Calculated properties

Calculations on N_O+F near the a-SiO2/a-InGaZnO4 interface (model 2) (6.4 Å into the amorphous InGaZnO4 from interface 1) with r2SCAN (remark: one site in one model; includes a wider rearrangement of the stack; an unsure charge correction; a nearby site is lower; a lower state of another sort isn't counted; not checked against measurements) yield an energy to release F to an interstitial site 7.0 Å into amorphous InGaZnO4, Fermi level at the VBM of amorphous InGaZnO4 of 0.73 eV. Calculations on the complex formed by a Ga substitutional on Al and a C substitutional on Al (Ga_{Al}–C_{Al}) in α-alumina (charge +2, spin 1/2, about C1 symmetry, nucleus: O with 3 Al at 1.86 to 2.02 Å, with the most spin) with HSE06 yield a ¹⁷O HFC principal value A_ii (lowest in magnitude) of 67.0 MHz, a ¹⁷O principal hyperfine coupling constant (middle by magnitude) of 67.3 MHz, a principal component of A(¹⁷O) with the largest absolute value of -288 MHz and a core-polarisation term of the isotropic ¹⁷O HFCC of 99.3 MHz. Calculations on SiH4* dissociation into SiH3* and H* on Si-terminated NiSi2(111) with 15.6 preadsorbed Ni atoms per nm² (1.15 nm² cell) with RPBE//rev-vdW-DF2 yield an energy barrier for the surface reaction from the adsorbed initial state of 0.12 eV, a reverse activation energy relative to the separately adsorbed products of 0.23 eV and a transition-state energy relative to the gas-phase reactant of -0.80 eV. Calculations on the homogeneous gas-phase protolytic reaction between Sn(CH3)(NH2)3 and NH3 producing Sn(NH2)4 and CH4 with ωB97X-D3(BJ) yield a length of the newly formed Sn–N bond in the first product of 2.01 Å, a Sn–N Mayer bond order in the first product (new bond) of 0.99, a Hirshfeld charge of Sn in the first product of 0.68 e, a length of the newly formed H–C bond in the second product of 1.10 Å and a MBO(H–C) for the new bond in the second product of 1.00. With r2SCAN, we obtain for an As substitutional on Ga (As_{Ga}) in zinc-blende gallium phosphide (space group F-43m) (net spin 0 μB at charge +2 and 1 μB at charge +1) (remark: the same atoms are lower as another defect; such barriers missed their lab check, and real ones can be far lower) a Marcus barrier for electron capture in charge state +2 of 1.62 eV, an E_b,p (classical, CC diagram, q = +1 before capture) of 0.06 eV and a Marcus barrier for hole capture in charge state +1 of 0.05 eV. With HSE06, we obtain for a Mn substitutional (Mn_{Ge}) in α-germanium (at the measured lattice, charge -1, spin 2, about Cs symmetry, nucleus: Mn with 4 Ge at 2.46 to 2.50 Å, part of the defect and with the most spin) (remark: not checked against measurements) a ⁵⁵Mn quadrupole coupling constant C_Q of 47.9 MHz and a η_Q of 0.16. Calculations on CH3CHOH adsorbed on Ir(111) precovered with 1.9 (EtCp) per nm² (1.61 nm² cell) with optB88-vdW//rev-vdW-DF2 (remark: the same calculation in rev-vdW-DF2 missed its lab check on clean surfaces) yield a formation energy referenced to gas-phase CH4, H2O and H2 of 1.23 eV. With r2SCAN, we obtain for the complex formed by a Nb substitutional on Mo and a N substitutional on S (Nb_{Mo}–N_{S}) in 2H-molybdenum disulfide (space group P6_3/mmc) (2H polytype, at the measured lattice, charge -1, Cs symmetry, local vibrational mode: the highest of 4) an isotopic shift in harmonic frequency on replacing the defect's ¹⁴N with ¹⁵N of -17.5 cm-1. With r2SCAN, we obtain for an O atom (bonded to 1 In and 2 Ga; 3.20 Å from the defect) at an O vacancy holding two H (charge 0; as two H on metals; the missing O was bonded to 3 Ga; nearest metals Ga at 2.1 Å, Ga at 2.3 Å, Ga at 2.9 Å, Zn at 3.0 Å and Ga at 3.2 Å) in amorphous oxide with a metal composition of In:Ga:Zn = 1:4:1 (remark: such values missed their lab check; a learned potential made the glass; includes a lasting rearrangement of the glass) an oxygen-17 quadrupolar coupling C_Q of 5.92 MHz and an asymmetry parameter η of the electric field gradient tensor of 0.17. With r2SCAN, we obtain for an O atom (bonded to 2 In and 1 Ga; 3.49 Å from the defect) at interstitial H (charge +1; as a hydroxyl; nearest metals Ga at 2.5 Å, In at 2.6 Å, In at 2.7 Å, In at 2.8 Å and In at 2.8 Å) in amorphous In-Ga-Zn oxide (In:Ga:Zn = 3:2:1) (remark: not checked against measurements; a learned potential made the glass; without the cell's charged background, about 0.2 eV higher per unit of positive charge; with the core hole its sign may differ) an initial-state O 1s core-level binding energy shift relative to the O average in the defect-free film of -0.43 eV and a defect-induced initial-state shift in the O 1s binding energy of the same atom of 0.09 eV. Calculations on an O atom (bonded to 3 Ga and 1 Zn at 1.87 to 2.42 Å) in amorphous Ga-Zn-O with Ga:Zn = 5:1 (defect-free, quenched sample 6) with HSE06 on r²SCAN geometries (remark: such values missed their lab check; a learned potential made the glass) yield an oxygen-17 quadrupolar coupling C_Q of 4.84 MHz. Calculations on one CO2 molecule in a-GeS2 (at one cell's bottleneck, centred 2.52 Å from the nearest atom of the undisturbed glass, closest contact O to S 2.88 Å) with PBE0-D3(BJ) on r²SCAN+rVV10 geometries (remark: not checked against measurements; a learned potential made the glass; the barrier is only a lower bound for its path) yield an activation energy of permeability (peak of the lowest-barrier path across the glass, gas-phase reference) of 0.39 eV and a percolation barrier for diffusion through the glass, measured from the deepest site of 0.80 eV.